When Ti3PtSi4 [Pm, No. 6] ((001) biaxial strain, ε = -1.5%) is calculated with DFT (PBEsol), the longest distance from Pt to its first shell of neighbours is 2.828 Å and the strain normal to the (001) plane is 2.301 %.
When Co2Pt2PdNi [C2/m, No. 12] ((001) biaxial strain, ε = +1%) is calculated with DFT (PBE), the longest distance from Pt to its first shell of neighbours is 2.704 Å and the strain normal to the (001) plane is -0.896 %.
We ran r²SCAN+D3(BJ) on Pt4SSe4Te3 [Cm, No. 8] ((001) biaxial strain, ε = +2.4%) and found that its longest distance from Pt to its first shell of neighbours is 2.677 Å and its strain normal to the (001) plane is -0.648 %.
When PtNiGeSi [Pm] (-0.75% uniaxial strain along [010]) is calculated with DFT (PBE), the longest distance from Pt to its first shell of neighbours is 3.110 Å and the mean transverse strain is 0.324 %.
When MnPt3O8 [C2/m, No. 12] ((001) biaxial strain, ε = +0.75%) is calculated with DFT (PBE), the longest distance from Pt to its first shell of neighbours is 2.043 Å and the strain normal to the (001) plane is -0.929 %.
When Pt3PdGe2Si2 [Pm, No. 6] ((010) biaxial strain, ε = -0.75%) is calculated with r2SCAN meta-GGA, the longest distance from Pt to its first shell of neighbours is 3.094 Å and the strain normal to the (010) plane is 0.837 %.
When Pt2NiAg2Cu7 [Pmm2, No. 25] ((001) biaxial strain, ε = +1%) is calculated with DFT-LDA, the longest distance from Pt to its first shell of neighbours is 2.700 Å and the strain normal to the (001) plane is -1.457 %.
When Pt3IrSi4 [Pm, No. 6] ((001) biaxial strain, ε = +1.5%) is calculated with DFT (PBE), the longest distance from Pt to its first shell of neighbours is 2.959 Å and the strain normal to the (001) plane is -1.303 %.
We ran r2SCAN meta-GGA on LaYPt4Si4 [Cmmm] and found that its longest distance from Pt to its first shell of neighbours is 2.740 Å.
We ran DFT (PBEsol) on PtCu3Al8 [C222, No. 21] ((001) biaxial strain, ε = +1.5%) and found that its longest distance from Pt to its first shell of neighbours is 2.612 Å and its strain normal to the (001) plane is -1.527 %.
When MnP-type PtGe [Pnma] is calculated with DFT (PBE), the longest distance from Pt to its first shell of neighbours is 3.033 Å.
We ran PBE+D3(BJ) on SnPtS2Se2 [Pm, No. 6] ((001) biaxial strain, ε = +1.5%) and found that its longest distance from Pt to its first shell of neighbours is 2.515 Å and its strain normal to the (001) plane is -2.974 %.
We ran DFT (PBEsol) on Ir2PtPdSi4 [Pm, No. 6] ((001) biaxial strain, ε = -1.2%) and found that its longest distance from Pt to its first shell of neighbours is 2.983 Å and its strain normal to the (001) plane is 1.095 %.
When Fe2CoPt3Ni2 [Pmm2, No. 25] ((001) biaxial strain, ε = +1.5%) is calculated with DFT (PBEsol), the longest distance from Pt to its first shell of neighbours is 2.665 Å and the strain normal to the (001) plane is -1.647 %.
When HfPtSe4 [P2/m, No. 10] (external pressure of 4 GPa) is calculated with PBE+D3(BJ), the longest distance from Pt to its first shell of neighbours is 2.586 Å and the change in volume is -7.988 %.
When MnFePtNi [Pmmm, No. 47] is calculated with DFT (PBEsol), the longest distance from Pt to its first shell of neighbours is 2.596 Å.